With HSE06 on r2SCAN geometries, we obtain for a Ga atom (bonded to 4 O; 3.79 Å from the defect) at an O vacancy (charge 0; the missing O was bonded to 2 Ga and 1 Zn; nearest metals Zn at 1.6 Å, Ga at 1.7 Å, Ga at 1.7 Å, Ga at 3.2 Å and Ga at 3.7 Å) in a-GaZnO (Ga:Zn = 5:1) (remark: such values missed their lab check; a learned potential made the glass) a ⁷¹Ga QCC (C_Q) of 18.7 MHz. Calculations on a Ga atom (bonded to 5 O; 2.53 Å from the defect) at interstitial H (charge +1; as a hydroxyl; nearest metals Ga at 2.5 Å, Ga at 2.5 Å, Ga at 2.8 Å, Ga at 2.8 Å and In at 3.0 Å) in amorphous In-Ga-Zn oxide (In:Ga:Zn = 1:4:1) with r2SCAN (remark: such values missed their lab check; a learned potential made the glass) yield a ⁷¹Ga QCC (C_Q) of -23.8 MHz and a quadrupolar asymmetry parameter ηQ of 0.79. With HSE06 on r2SCAN geometries, we obtain for a Ga atom (with a share of the trapped electrons; neighbours O at 1.86, 1.93 and 2.01 Å; nearest metal Ga at 2.59 Å; 2.78 Å from the defect) at interstitial H (charge -1; as a hydroxyl; nearest metals Ga at 2.5 Å, In at 2.7 Å, Ga at 2.8 Å, Ga at 3.0 Å and In at 3.1 Å) in amorphous In-Ga oxide (In:Ga = 1:2) (remark: such values missed their lab check; a learned potential made the glass; metals trap two of the electrons, and in HSE06 such forms are almost never as stable as charge +1; the sign means little, as η is near 1) a ⁷¹Ga QCC (C_Q) of 25.7 MHz and a quadrupolar asymmetry parameter ηQ of 0.93. Calculations on a Ga atom (bonded to 4 O; 2.61 Å from the defect) at an O vacancy (charge 0; the missing O was bonded to 1 In and 2 Ga; nearest metals Ga at 1.4 Å, In at 1.7 Å, Ga at 2.6 Å, Ga at 3.5 Å and Ga at 3.5 Å) in a-InGaO (In:Ga = 1:5) with HSE06 on r2SCAN geometries (remark: such values missed their lab check; a learned potential made the glass; includes a lasting rearrangement of the glass) yield a ⁷¹Ga QCC (C_Q) of -17.7 MHz. Calculations on a Ga atom (with a share of the trapped electrons; neighbours O at 1.83, 1.86 and 1.91 Å; nearest metal Zn at 2.49 Å; 1.57 Å from the defect) at an O vacancy (charge 0; the missing O was bonded to 2 Ga and 1 Zn; nearest metals Ga at 1.5 Å, Ga at 1.6 Å, Zn at 1.6 Å, Zn at 3.7 Å and Ga at 3.8 Å) in a-GaZnO (Ga:Zn = 2:1) with r2SCAN (remark: such values missed their lab check; a learned potential made the glass; the sign means little, as η is near 1) yield a ⁷¹Ga QCC (C_Q) of 13.0 MHz and a quadrupolar asymmetry parameter ηQ of 0.88. Calculations on a Ga atom (bonded to 5 O; to 4 O without the defect; 2.68 Å from the defect) at an O vacancy (charge +2; the missing O was bonded to 1 Ga and 2 Zn; nearest metals Zn at 1.9 Å, Ga at 2.4 Å, Zn at 2.4 Å, Ga at 2.7 Å and Zn at 2.8 Å) in a-GaZnO (Ga:Zn = 1:1) with HSE06 on r2SCAN geometries (remark: such values missed their lab check; a learned potential made the glass) yield a ⁷¹Ga QCC (C_Q) of -14.3 MHz. With r2SCAN, we obtain for a Ga atom (with a share of the trapped electrons; neighbours O at 1.89, 1.90 and 1.93 Å; nearest metal Ga at 2.52 Å; 4.05 Å from the defect) at an O vacancy holding one H (charge -1; as H on metal; the missing O was bonded to 3 Ga; nearest metals Ga at 2.0 Å, Ga at 2.0 Å, Ga at 2.6 Å, Ga at 2.7 Å and Ga at 3.0 Å) in non-crystalline Ga2O3 (remark: such values missed their lab check; a learned potential made the glass; metals trap two of the electrons) a ⁷¹Ga QCC (C_Q) of -18.2 MHz and a quadrupolar asymmetry parameter ηQ of 0.60.